Calculated properties

compound & symmetry & system & functional & remark & specific surface energy [J/m2] & observed \\
\hline
hexagonal As1 Sc4 Te3 & P63/mmc & (10-11) slab & r2SCAN+rVV10 & - & 0.98 & - \\
monoclinic Ge1 Ir2 Nb2 Si1 & P21/c & (221) slab & DFT-r2SCAN & - & 2.17 & - \\
trigonal O1 Sc2 & P-3m1 & (01-11) slab & DFT-r2SCAN & - & 1.05 & - \\
monoclinic Cd1 Cu4 Ge2 S7 & Cc & (31-2) slab & DFT-r2SCAN & may be polar & 0.48 & - \\
hexagonal Cd1 Ga1 Sm1 & P-62m & (20-21) slab & DFT-r2SCAN & - & 1.21 & - \\
tetragonal Si3 W5 & I4/mcm & (112) slab & DFT-r2SCAN & - & 2.43 & - \\
rhombohedral Bi3 O3 S1 & R-3 & (11-26) slab & DFT-r2SCAN & - & 0.27 & - \\
trigonal Cu18 Hg1 P18 Sr17 & P-3m1 & (02-21) slab & DFT-r2SCAN & - & 0.91 & - \\
orthorhombic In4 La1 & Imma & (100) slab & DFT-r2SCAN & - & 0.68 & - \\
PdIn3 & Cmcm & (010) surface & DFT-r2SCAN & - & 0.61 & - \\
tetragonal Ba1 Tl8 & I4/mmm & (112) slab & r2SCAN+rVV10 & - & 0.58 & - \\
Ta4BeB3 & Pmm2 & (110) surface & DFT-r2SCAN & - & 3.50 & - \\
orthorhombic Al1 In1 N2 & Pna21 & (110) slab & DFT-r2SCAN & - & 1.89 & - \\
monoclinic Ir2 Ni3 & C2/m & (101) slab & DFT-r2SCAN & - & 2.60 & - \\
hexagonal Cl9 Mo2 Rb3 & P63/mmc & (21-30) slab & r2SCAN+U+rVV10 & - & 0.21 & - \\
tetragonal Ca1 Ir1 Si3 & I4mm & (101) slab & DFT-r2SCAN & - & 1.21 & - \\
hexagonal Al5 Mg1 & P6/mmm & (20-21) slab & r2SCAN+rVV10 & perhaps lowered by a distortion & 0.80 & - \\
orthorhombic Ag1 Ga1 & Pnma & (010) slab & RPBE & - & 0.27 & - \\
wurtzite CdTe & - & (11-20) slab & DFT-r2SCAN & - & 0.23 & - \\
tetragonal Nb3 Tc1 & P4/mmm & (001) slab & DFT-r2SCAN & - & 3.13 & - \\
cubic Cr2 Mg1 O4 & Fd-3m & (310) slab & r2SCAN+U & may be polar & 2.08 & - \\
hexagonal Cu4 La1 Sc1 & P6/mmm & (0001) slab & DFT-r2SCAN & - & 1.23 & - \\
cubic Al2 N1 Ta3 & P4132 & (210) slab & r2SCAN+rVV10 & - & 2.77 & - \\
monoclinic Cu2 Hg1 S2 Si1 Te2 & C2 & (110) slab & DFT-r2SCAN & may be polar & 0.40 & - \\
orthorhombic P3 V4 & Cmcm & (010) slab & DFT-r2SCAN & - & 1.68 & - \\
rhombohedral As2 Ge1 Te4 & R3m & (11-20) slab & r2SCAN+D4 & perhaps lowered by a distortion & 0.44 & - \\
tetragonal Ge1 Hg2 Se4 & I-4 & (100) slab & r2SCAN+rVV10 & - & 0.56 & - \\
triclinic Al24 Ga7 N32 W1 & P1 & (-111) slab & DFT-r2SCAN & - & 2.19 & - \\
orthorhombic Cs2 Hf1 O3 & Cmcm & (311) slab & DFT-r2SCAN & - & 0.48 & - \\
calcite CaCO3 & - & (10-14) slab & DFT-r2SCAN & - & 0.53 & surface energy = 0.23 J/m² (calcite, single crystal, (10-14) face, cleavage) \\
Sc8Ti9SnB36 & R-3m & (01-12) surface & DFT-r2SCAN & - & 2.61 & - \\
vysotskite (PdS) & P42/m & (120) surface & DFT-r2SCAN & - & 0.89 & - \\